Computed values

Within GFN1-xTB (tight binding), AlB3N3P [P3m1, trigonal] (at p = 0.5 GPa) is found to have a cell volume per atom of 8.6 Å³ per atom.
Within PET-OMat-S (machine-learned potential), RuTiSr2O6 [P4/mmm, tetragonal] ((001) biaxial strain, ε = -3%) is found to have a cell volume per atom of 11.9 Å³ per atom.
Within PET-OMat-S (machine-learned potential), GaAlNAs [R3m, rhombohedral] is found to have a cell volume per atom of 19.2 Å³ per atom.
Al2Ni3Pt3 [Pmmm, orthorhombic] ((001) biaxial strain, ε = +1.6%) was studied in GGA-PBE, where its cell volume per atom equals 13.4 Å³ per atom.
Within PET-OMAD-S+D3(BJ) (machine-learned potential), Ga2Tl2Se3Te [P3m1, trigonal] is found to have a cell volume per atom of 26.8 Å³ per atom.
ZnMgPb6Se8 [P2/m, monoclinic] was studied in GFN1-xTB (tight binding), where its cell volume per atom equals 24.8 Å³ per atom.
Al8SrBa [Cmmm, orthorhombic] (-0.8% uniaxial deformation along [100]) was studied in SevenNet-0 (machine-learned potential), where its cell volume per atom equals 23.1 Å³ per atom.
Ni2FeMn [Pmmm, orthorhombic] ((001) biaxial strain, ε = +0.8%) was studied in SevenNet-0 (machine-learned potential) (remark: not the ground state), where its cell volume per atom equals 11.5 Å³ per atom.
Within PBE+D3(BJ), MgPbCl2Br2 [Cm] is found to have a cell volume per atom of 28.5 Å³ per atom.
Within PET-OMAD-S (machine-learned potential), SrHfMo2P6 [Pma2] (+1.5% biaxial strain in the (001) plane) is found to have a cell volume per atom of 17.6 Å³ per atom.
Bi2Sb2STe5 [Pm] was studied in PBE+D3(BJ), where its cell volume per atom equals 31.2 Å³ per atom.
Within MACE-MPA-0 (machine-learned potential), L12 Pd3Fe is found to have a cell volume per atom of 14.8 Å³ per atom.